DFT results

Br2Cr2ISb [No. 25], ultrathin sheet, 2 layers / HSE03 (remark: doubtful: this k-mesh is coarse for a metal) / work function Φ 5.47 eV
L10 CuNi [No. 123] / DFT-LDA (remark: doubtful) / DOS within ~0.4 eV of E_F 1.066 states/eV per atom / enthalpy of mixing ΔH_mix with respect to pure Fm-3m nickel and Fm-3m copper 43.24 meV atom⁻¹
AgCl2Na [No. 10], neutral Na vacancy defect (VNa) (site 2 of 2), 24-atom cell, from the pure elements / PET-OMat-S (machine-learned potential) / ΔE_f 3.44 eV
O5TaV [No. 62], substitutional W impurity at the vanadium site (W_V), 1 in 4 / r2SCAN+rVV10 / total magnetization of the cell 0.901 μB / maximum atom-resolved spin moment 0.341 μB
HgNa4P2 [No. 166], neutral P interstitial (P_i), 28-atom cell / r2SCAN meta-GGA / total magnetization of the cell 1 μB / maximum atom-resolved spin moment 0.196 μB
Ge4O16Si2SnTi [No. 25] / MACE-MPA-0 (machine-learned potential) / V/N 9.7 Å3/atom
PtS4Sn [No. 10] / HSE06@PBE / theoretical electronic band gap 1.33 eV
AlN [F-43m], (110) surface, 4.6 Å film / DFT (PBE) / ionization energy 5.09 eV; vs expt.: AlN (P63mc): ionisation energy = 9.5 eV (air-exposed epitaxial film, unchanged after sputter and anneal, synchrotron ARUPS)
gamma-O7Si2Y2 [No. 14], (010)-oriented surface, 5.4 Å film / PET-OMAD-S (machine-learned potential) / surface energy 1.11 J/m^2
BiCaFS2 [No. 129], ultrathin sheet, 1 layer / PBE+D3 / electron band mass 0.10 m_0
Al2S3 [No. 9], substitutional I impurity at the S site (IS) (site 3 of 3), 1 in 18 / PET-OMat-S (machine-learned potential) / energy of substitution 1.31 eV
Ge2SSnTe2 [No. 8], (010)-oriented surface, 4.2 Å film / DFT (PBE) / theoretical direct band gap 1.142 eV
zinc-blende CdS, substitutional Se impurity at the S site (SeS), 1 in 16 / PBE+D3(BJ) (remark: doubtful: it includes the strain energy of another functional's geometry) / energy of substitution 0.31 eV
PtPdGeSi [Pmc21], (010) surface, 18.5 Å film / DFT (PBE) / surface energy 1.62 J/m^2
Cd7Te8Zn [No. 156] / MACE-MPA-0 (machine-learned potential) / bulk modulus B_0 35 GPa
dhcp Al, (10-10)-oriented surface, 4.9 Å film / MEAM (force field) / surface energy 0.62 J/m^2; vs expt.: Al (fcc, Fm-3m): mean surface energy = 1.1 J/m²
Ba3O9SnZr2 [No. 65] / DFT (PBE) / G_VRH 89.78 GPa / Hill-averaged Young's modulus 223.3 GPa / Poisson's ratio (Voigt–Reuss–Hill average) 0.243 / aggregate compressional wave velocity V_P 6.451 km s⁻¹ / polycrystalline shear wave velocity 3.756 km s⁻¹ / Debye temperature derived from elastic moduli 504.0 K
AlAs2Ga2Sb [No. 156], (11-20)-oriented surface, 4.1 Å film / HSE06 hybrid DFT / theoretical direct band gap 2.299 eV
scheelite-type AsO4Y [No. 88], (001)-oriented surface, 8.4 Å film / r2SCAN meta-GGA / electron affinity 3.16 eV
rock-salt ScSe, (001)-oriented surface, 21.6 Å film / PW91 / work function Φ 3.17 eV
Al4NiRhRu2 [No. 166], neutral Ni vacancy defect (VNi), 32-atom cell / DFT (PBE) / mean outward NN displacement Δr around the defect -0.048 Å / maximum change in position of a host atom 0.051 Å
WSeTe [P-3m1], sheet, 2 layers / PBE+rVV10L / theoretical direct band gap 1.476 eV
C2SiZr [No. 186], (10-10)-oriented surface, 14.2 Å film / PBE0@PBE / theoretical electronic band gap 1.34 eV
PtCuAl4 [I422], Sn substituting for Al, 1 in 16 / DFT (PBE) / lattice parameter a 6.175 Å / unit-cell parameter c 5.035 Å / ⟨d_NN⟩ (dopant site, 15-fold coordination) 3.078 Å / volume change per atom 2.132 %
Ga3AsSb2 [P3m1], Sn substituting for Sb (site 1 of 2), under +3% of biaxial strain in the (0001) plane ({111} on the underlying cubic axes), 1 in 8 / DFT (PBE) / DOS within ~0.4 eV of E_F 0.146 states/eV per atom
Cd2MgSeTe2 [No. 8], (010)-oriented surface, 11.2 Å film / LAK (remark: doubtful: it includes the strain energy of another functional's geometry) / surface energy 0.35 J/m^2
GeS2Sb2Te2 [No. 160] / r2SCAN+rVV10 (remark: doubtful: it includes the strain energy of another functional's geometry) / formation energy per atom -0.14 eV per atom
AlGaN2 [No. 8], (010)-oriented surface, 7.9 Å film / DFT (PBE) / ionization energy 5.71 eV
Hg4Te5Zn [No. 119] / Stillinger-Weber (force field) / bulk modulus B_0 44 GPa
Se4SnV [No. 10], neutral antisite Sn on the vanadium sublattice (Sn_V), 24-atom cell / PBE+D3(BJ) / mean outward NN displacement Δr around the defect 0.189 Å / maximum change in position of a host atom 0.257 Å
SnGeSi2O8 [P-1] / rigid-ion Morse (force field) / G_VRH 137.9 GPa / Hill-averaged Young's modulus 354.2 GPa / highest zone-center phonon frequency of the computed cell 971.2 1/cm / GeSiO4–SnSiO4 mixing energy (P21/c endmembers as reference) 11.54 meV atom⁻¹
CdO7V2Zn [No. 5] / AM05 (remark: doubtful) / hole effective mass (harmonic mean over directions) 2.723 m_0